ordered Si0.5Ge0.5 [R-3m], (11-20) in-plane biaxial strain of +1%; GGA-PBEsol; computed smallest direct gap: 0.559 eV
Y3In3ZrTe8 [R-3m]; rMS-RPBEl; formation energy: -0.99 eV per atom
Ba4 Po3 Te1 [Pm-3m]; GGA-PBEsol; formation energy: -1.61 eV per atom
La2 Mg1 O6 V1 [R-3]; PBEsol+U; magnetic moment: 0.10 μB per atom
Ag4 Cu1 Rh1 [Pmmm]; GGA-PBEsol; lowest optical phonon at the zone centre (negative if imaginary): 57.13 cm⁻¹
2H-tungsten diselenide, shear strain of +4.5% between the [11-20] and [0001] directions; rMGGAC; computed band gap: 1.20 eV; vs measured: unstrained WSe2 (layer-type, P63/mmc): band gap = 1.2 eV
TaAg2In [P4mm], on the lattice of ZrAg2In; SCAN; density of states within about 0.2 eV of the Fermi level: 0.466 states/eV per atom; mean Fermi velocity: 5.600 10⁵ m/s
Cu2 Mg1 S4 Sn1 [P-42m]; LAK (remark: doubtful: it includes the strain energy of another functional's geometry); formation energy: -0.81 eV per atom
Na1 O6 Pb2 Sc1 [R3]; MACE-MPA-0 (machine-learned potential); elastic constant C44: 47.08 GPa; Poisson's ratio (Hill average): 0.285; longitudinal speed of sound in a polycrystal: 4.790 km/s; transverse speed of sound in a polycrystal: 2.628 km/s; elastic Debye temperature: 362.9 K
Al1 Ga1 Ta1 Ti1 [Pmmm]; TPSS; volume: 15.9 Å³ per atom
Be5 Cd1 Te6 [P31m]; r2SCAN meta-GGA; volume: 24.4 Å³ per atom
Ga2 La1 Ti2 [I4/mmm]; r2SCAN+rVV10; computed band gap: 0.00 eV
K2 Pd1 Se2 [Immm]; HSE06@PBE; computed band gap: 1.47 eV
Hf1 Mo4 Ta1 [P-3m1]; optB88-vdW; volume: 16.8 Å³ per atom
Al2 B3 Ga2 P7 [I-4m2]; GGA-PBEsol; elastic constant C13: 72.89 GPa; elastic constant C33: 215.2 GPa; elastic constant C44: 81.00 GPa; Poisson's ratio (Hill average): 0.238; Vickers hardness (empirical estimate): 10.65 GPa; longitudinal speed of sound in a polycrystal: 7.963 km/s
Al1 Hg2 I4 In1 [P1], (001) in-plane biaxial strain of +2.25%; HSE06 hybrid DFT; computed band gap: 2.64 eV
Cd8S6TeSe [Pm]; r2SCAN meta-GGA; mean distance from the Cd site to its 4 nearest neighbours: 2.598 Å
Br2 H4 O2 Sr1 [C2/m]; MS0; electron effective mass: 0.46 electron masses
infinite-layer CaCuO2, (110) plane strained biaxially by +1.6%, remaining dimensions unchanged; HSE06 hybrid DFT; computed band gap: 0.00 eV; vs measured: unstrained CaCuO2 (P4/mmm): band gap = 1.5 eV
ZnPSe2S [P-1]; r2SCAN+rVV10; formation energy: -0.45 eV per atom
Cs1 H4 N2 Rb1 [Pm]; PBEsol+D3(BJ) (remark: doubtful: it includes the strain energy of another functional's geometry); formation energy: -0.46 eV per atom
ordered Sn2.5Si0.5Pb2 [R3m]; PBEsol+D3(BJ); formation energy: 0.25 eV per atom
hcp metallic rhodium [P63/mmc], under 8 GPa pressure; HSE06 hybrid DFT; density of states within about 0.2 eV of the Fermi level: 1.264 states/eV per atom
As2 Cu3 W1 [P-4m2]; GGA-PBEsol; density of states within about 0.2 eV of the Fermi level: 0.305 states/eV per atom; shear modulus (Hill average): 39.22 GPa; Young's modulus (Hill average): 108.2 GPa; elastic constant C11: 181.8 GPa; elastic constant C12: 117.7 GPa; elastic constant C13: 122.6 GPa